{"compound": "BH₂ on Cl-precovered Ru(0001) (5.9 Cl/nm²)", "system": "1.02 nm² cell", "method": "rev-vdW-DF2", "remark": "this method missed its lab check on clean surfaces", "formation energy referenced to gas-phase BH₃ and H₂ [eV]": -2.05, "ΔE_ads relative to the clean surface (positive = weaker adsorption) [eV]": 0.25}
{"compound": "gas-phase ion-pair formation e⁻ + IrCp(CO)(OH2) → Ir(CO)(OH2)⁺ + Cp⁻ + e⁻", "method": "r²SCAN-D4//ωB97X-D3(BJ)", "remark": "not checked against measurements", "thermochemical threshold at 0 K [eV]": 8.87}
{"compound": "aqueous equilibrium [AgCl2]⁻ + Cl⁻ ⇌ [AgCl3]²⁻", "method": "PBE0-D3(BJ)/SMD//B3LYP-D4 with no outer waters", "remark": "the same calculation in ωB97M-V/SMD missed its lab check; the method's mean absolute error on like measurements is 8.8 log units", "log K for binding at 25 °C": -0.6}
{"compound": "molecule of O₂ occupying an interstice in an amorphous oxide of Ga and Zn in the atomic ratio 1:1", "system": "at a site beside a void where it rests at charge 0 as a triplet O2 molecule, with O bonded to Zn at 2.46 Å, and O bonded to no metal, Fermi level at the conduction band minimum, against O2 gas", "method": "HSE06 (relaxed in HSE06)", "remark": "a learned potential made the glass; not checked against measurements, and a related check on crystals missed; without dispersion; one site in one model", "formation energy in charge state 0 [eV]": 0.81, "formation energy in charge state -1 [eV]": 0.14, "formation energy in charge state -2 [eV]": -0.84}
{"compound": "vacant Si site on the Si-terminated (100) facet of PdSi (structure type MnP)", "system": "ideal cut", "method": "PBEsol + transition-state theory with r²SCAN vibrations", "remark": "the same calculation in r2SCAN missed its lab check on pure metals' adatoms; another, rearranged cut of this plane is lower; this ideal face wouldn't be stable in equilibrium", "base-10 logarithm of the defect diffusion coefficient (cm²/s) parallel to [010] at 300 °C": -8.7, "lg(δD) for surface mass transport parallel to [010], δD in cm³/s, T = 100 °C, stoichiometric crystal": -22.5, "lg(δD) for surface mass transport parallel to [010], δD in cm³/s, T = 300 °C, stoichiometric crystal": -18.6, "lg(δD) for surface mass transport parallel to [010], δD in cm³/s, T = 400 °C, stoichiometric crystal": -17.4}
{"compound": "isolated neutral I–Lu atom pair", "system": "lowest electronic state found, classical scattering by the repulsive part of the potential, Lu striking I at rest, by laboratory energy", "method": "scalar-relativistic r²SCAN", "remark": "not checked against measurements", "nuclear stopping cross-section S_n(E) at E = 238 eV [eV Å²]": 674, "nuclear stopping cross-section S_n(E) at E = 714 eV [eV Å²]": 1280, "nuclear stopping cross-section S_n(E) at E = 2379 eV [eV Å²]": 2390, "nuclear stopping cross-section S_n(E) at E = 7136 eV [eV Å²]": 4040}
{"compound": "second TS of F⁻-induced Si–O bond scission in aqueous SiF₃-OSi(OH)₃ (a molecular model of SiO₂)", "system": "3 further explicit waters, etchant at 1 mol/L, associative path; at this point: Si-O forms", "method": "B3LYP-D4/C-PCM", "Si–O(leaving group) distance [Å]": 1.666, "imaginary frequency magnitude [cm⁻¹]": 73, "Si···O distance for the bond being formed [Å]": 2.820, "angle between the incoming and leaving groups at the reaction center [degrees]": 78}
{"compound": "hydroxylated α-Al₂O₃(0001) with 15.3 × 10¹⁴ bridging OH cm⁻², after replacing 15.3 × 10¹⁴ OH cm⁻² by Cl", "system": "1.37 nm² cell", "method": "RPBE//r²SCAN+rVV10", "remark": "a rebuilt layer, which a real surface needn't reach", "change in vacuum level on surface modification, aligned to the potential in the slab interior [eV]": 2.47}
{"compound": "gaseous GeMe3(SiCl3)⁻", "system": "doublet, anion of: trimethyl(trichlorosilyl)germane", "method": "ωB97X-D3(BJ)", "central atom–ligand distance d(Ge–C) [Å]": 1.964, "R_Ge–Si [Å]": 2.369, "smallest carbon–germanium–carbon angle [degrees]": 107, "largest ∠C–Ge–C [degrees]": 108, "min ∠C-Ge-Si [degrees]": 110, "largest C–Ge–Si bond angle [degrees]": 112}
{"compound": "the gas-phase dissociative electron attachment e⁻ + SiMe(SiH3) → Si(SiH3) + CH3⁻", "method": "CCSD(T)//ωB97X-D3(BJ)", "remark": "not checked against measurements", "thermochemical threshold at 0 K [eV]": 2.97}
{"compound": "pre-reactive complex of CH₃CH₂OH and Si(O)(OSiH₃)₂ leading to Si(OH)(OSiH₃)₂(OCH₂CH₃) in the gas phase", "system": "singlet; second reactant: a molecular model of a silanone, which is an Si=O; surface modeled: silica", "method": "ωB97M-V//ωB97X-D3(BJ)", "remark": "not checked against measurements", "enthalpy minus the summed enthalpies of the isolated reactants, all at 298 K [kJ mol⁻¹]": -116.0}
{"compound": "Ruddlesden-Popper phase Sr₂HfO₄", "system": "(001) film at +2% biaxial strain, space group P42/ncm, the ideal Ruddlesden-Popper cell's axes a ≤ b", "method": "PBEsol", "remark": "the same calculation in PBEsol on the r2SCAN+rVV10 structure missed its lab check", "ion-clamped dielectric constant in the a direction": 4.08, "clamped-ion permittivity along the b axis": 4.08, "electronic (ion-clamped) permittivity along c": 4.03}
{"compound": "gaseous SbHMe", "system": "name: hydrido(methyl)antimony", "method": "binary-encounter-Bethe (BEB) theory on Hartree-Fock orbitals with an ωB97M-V threshold", "remark": "not checked against measurements", "total electron-impact ionization cross section at 10 eV [Å²]": 0.441, "total electron-impact ionization cross section at 12 eV [Å²]": 1.23, "total electron-impact ionization cross section at 15 eV [Å²]": 2.52, "total electron-impact ionization cross section at 20 eV [Å²]": 4.53, "total electron-impact ionization cross section at 30 eV [Å²]": 7.00, "total electron-impact ionization cross section at 50 eV [Å²]": 8.42}
{"compound": "dissociative electron attachment to gas-phase Hf(O)H₂ yielding H⁻ and Hf(O)H", "method": "ωB97M-V//ωB97X-D3(BJ)", "remark": "not checked against measurements", "thermochemical threshold at 0 K [eV]": 2.31}
{"compound": "zincblende indium(III) antimonide", "space_group": "#216", "system": "Tiᵢ, in the growth that favours it most, with chemical potentials relative to the elements of -0.82 eV for Ti", "method": "r²SCAN+rVV10 with HSE06 band edges", "remark": "an unsure finite-size correction; a lower state may be missing; the defect may not keep this charge in a larger cell; not checked against measurements", "formation energy (charge +4, Fermi level at VBM) [eV]": 1.90}
{"compound": "ring-closed C(CH₂CH₃)CH₂CH₂CH₂CH adsorbed on the silicon-terminated (111) face of NiSi₂", "method": "rev-vdW-DF2", "ZPE change on adsorption [eV]": 0.02, "net Bader charge of the adsorbate [e]": -1.10, "ΔWF on adsorption, 1.15 nm² per adsorbate [eV]": -0.50, "maximum harmonic vibrational wavenumber of the adsorbate [cm⁻¹]": 3009}